DFT results

Q: What does r2SCAN+rVV10 give for the reaction P-O + H2 → P-H + H-O of one molecule with one P-O bond in B/P co-doped amorphous silica (3 B and 2 P per 14 Si, Si28B6P4O75 supercell) (at one 1.56 Å bond picked as typical, with the attacked P bonded to 4 O, and the leaving O to 1 P and 1 Si at an angle of 147° to the bond, in the product) (remark: the glass is a bond-switching model)?
A: The q_Bader(attacked P) is 3.50 e, the QTAIM charge of the leaving O atom is -1.53 e, the Bader charge on the attacking H atom of the molecule is -0.48 e and the net Bader charge on the transferring H is 0.70 e.

Task: estimate the r2SCAN+rVV10 result for the reaction P-O + NH3 → P-NH2 + H-O of one molecule with one P-O bond in phosphosilicate glass (P/Si molar ratio 0.125, simulated as Si32P4O74) (at one 1.56 Å bond picked as typical, with the attacked P bonded to 4 O, and the leaving O to 1 P and 1 Si at an angle of 143° to the bond, before the molecule comes) (remark: the glass is a bond-switching model).
Answer: q_Bader(attacked P) 3.77 e and QTAIM charge of the leaving O atom -1.60 e